We ran HSE06+D3 on Br1 C3 F1 Te3 (space group P21/c) (at 4 GPa) and found that its volume is 20.5 Å3/atom.